Calculated properties

crystal; space group; system; functional; remark; result
MnFeTe₂; P3̄m1; -; GGA-PBEsol; -; compression modulus 78 GPa
BN; P6̄m2; carbon at the nitrogen position (CN) (site 1 of 2), 12.5% C; r²SCAN+rVV10; -; "total magnetic moment per cell 1 μB; largest atomic spin magnetic moment 0.305 μB"
TiWAl6; C2/m; (010) surface, 9.5 Å film; PW91; doubtful: it includes the strain energy of another functional's geometry; specific surface energy 1.8 J m-2
PtPdSi (100) surface; I4̄m2; 10.1 Å film; r²SCAN; doubtful: it includes the strain energy of another functional's geometry; specific surface energy 1.3 J m-2
Ni12Al2BiSb; Fmm2; -; SCAN; doubtful: it includes the strain energy of another functional's geometry; mixing energy relative to Ni₆AlBi and Ni₆AlSb in the Pmm2 structure 1.766 meV/atom
CsLiTeO₄; I4̄; -; HSE06@PBE; -; theoretical energy gap 4.7 eV
LaAlO3; Imma; Zr substituting for La, 1 in 8; GGA-PBE; doubtful: it includes the strain energy of another functional's geometry; energy of substitution 3.5 eV
PbSnBi₂ (112̄0) surface; P3m1; 7.6 Å film; GGA-PBE; doubtful; DOS near E_F (about ±0.2 eV) 0.364 states/eV per atom
In2Ga2SbAsBi2; R3m; -; GGA-PBEsol; -; "ρ_calc 6.439 g/cm^3; average nearest-neighbor distance 2.695 Å; lattice parameter a 4.504 Å; c 86.64 Å; mean nearest-neighbour (NN) distance of antimony for a coordination number of 4 2.742 Å; mean nearest-neighbour (NN) distance of arsenic for a coordination number of 4 2.644 Å"
LiBeP (100) surface; P4/nmm; 5.4 Å film; SevenNet-l3i5+D3(BJ) (machine-learned potential); -; specific surface energy 1.1 J m-2
Co₂AlO₄; Imma; copper at the cobalt position (CuCo) (4-fold site), 1 in 8; GGA-PBE; -; "lattice parameter a 5.738 Å; lattice parameter b 5.750 Å; c 8.150 Å; ⟨d⟩ from the doped site to its 4 NNs 1.978 Å; relative change in volume per atom 0.145 %"
NiAl₅ (001) surface; P2/m; 13.1 Å film; EAM (force field); doubtful: the cells may differ in a second way, such as a distortion that only some of them made, so their differences needn't come from the stated change; specific surface energy 1.0 J m-2
NaCu₂; Fd3̄m; neutral missing sodium atom (VNa), 48-atom cell, Cu-rich; GGA-PBEsol; doubtful; defect formation enthalpy ΔH_f 1.6 eV
YIn₂AlO₆; R3; -; GGA-PBEsol; -; ΔE_f -2.5 eV atom⁻¹
TiMoSi; Ima2; -; r²SCAN; -; ΔE_f -0.6 eV atom⁻¹
HfTi3O8; Cmmm; -; r²SCANh; -; "theoretical largest energy gap near the Fermi level 3.226 eV; theoretical gap between the highest occupied and lowest unoccupied levels 3.226 eV"
ordered GaAl₀.₅In₀.₅O₃; R3; -; MACE-MPA-0 (machine-learned potential); -; volume per atom 10 Å³ per atom
ordered Sn₀.₅Si₂.₅N₄; Pm; neutral missing silicon atom (VSi) (site 4 of 5), 28-atom cell, from the pure elements; MACE-MPA-0 (machine-learned potential); doubtful: the cell, or its vacuum, may be too small for this result; defect formation enthalpy ΔH_f 9.2 eV
MgZnO2; R-3m; (11-20) surface, 9.0 Å film; PBE0@PBE; -; ionisation energy 6.7 eV
B2 TiOs; Pm-3m; (110) surface, 13.0 Å film; PET-OMAD-S (machine-learned potential); -; specific surface energy 2.9 J m-2
ordered Hf₀.₁₂₅Zr₀.₈₇₅Si; C2; -; GGA-PBE; -; "ρ_calc 6.131 g/cm^3; average nearest-neighbor distance 2.593 Å; lattice parameter a 8.418 Å; lattice parameter b 9.945 Å; c 7.539 Å; conventional-cell β 116.6 °"
YCoNi₃B; C222; -; SevenNet-l3i5 (machine-learned potential); -; volume per atom 12 Å³ per atom
ordered AlP₀.₂As₀.₈; Cm; neutral phosphorus on the arsenic site (PAs) (site 4 of 4), 30-atom cell; HSE06@PBE; -; "theoretical largest energy gap near the Fermi level 2.103 eV; theoretical gap between the highest occupied and lowest unoccupied levels 2.103 eV"
Mg2SnSiN4; I-4; Al substituting for Sn, 1 in 4; GGA-PBEsol; -; "total magnetic moment per cell 0.935 μB; largest atomic spin magnetic moment 0.084 μB"